DFT results

HfS2 (hafnium disulphide) (#166) / r²SCAN+SOC (remark: The undoped crystal's own electrons and holes change the coefficient by 10 μV/K or more up to 10¹⁸ per cm³ at 900 K, and the second set's often at heavier doping and lower temperature too. Those values hang on the gap, and on giving electrons and holes the same relaxation time. r2SCAN usually makes a gap too narrow. HSE06 gives these bands a gap of 1.75 eV) / undoped a-axis Seebeck coefficient at 600 K -653 μV K⁻¹ / undoped a-axis Seebeck coefficient at 900 K -399 μV K⁻¹ / intrinsic Seebeck coefficient along the c axis at 600 K 339 μV K⁻¹ / intrinsic Seebeck coefficient along the c axis at 900 K 208 μV K⁻¹
ordered PtTe0.5Se1.5 (#12) / HSE06+SOC / S (undoped, 300 K) -154 μV K⁻¹ / S (undoped, 600 K) -115 μV K⁻¹ / S (undoped, 900 K) -111 μV K⁻¹
Ag5PTe2S4 (Amm2) / HSE06+SOC / undoped a-axis Seebeck coefficient at 300 K 437 μV K⁻¹ / undoped a-axis Seebeck coefficient at 600 K 346 μV K⁻¹ / undoped a-axis Seebeck coefficient at 900 K 354 μV K⁻¹ / thermopower S (undoped, b direction, 300 K) 15 μV K⁻¹ / thermopower S (undoped, b direction, 600 K) 25 μV K⁻¹ / thermopower S (undoped, b direction, 900 K) 24 μV K⁻¹
Ir2CaB2 (#70) / HSE06+SOC / intrinsic Seebeck coefficient along the c axis at 300 K 27 μV K⁻¹ / intrinsic Seebeck coefficient along the c axis at 600 K 53 μV K⁻¹ / intrinsic Seebeck coefficient along the c axis at 900 K 74 μV K⁻¹